DFT results

[ωB97X-D3(BJ)] gas-phase abstraction Ru(cymene)(chd) + H → Ru(cyclo[C(C(CH3)2)CHCHC(CH3)CHCH])(chd) + H2, chd: 1,3-cyclohexadiene, cymene: p-cymene: C-H distance (reacting bond in the first reactant) = 1.10 Å, C-H Mayer bond order (reacting bond in the first reactant) = 0.92, Hirshfeld charge on the Ru in the first reactant = 0.32 e, Hirshfeld charge on the C at the reaction site in the first reactant = -0.03 e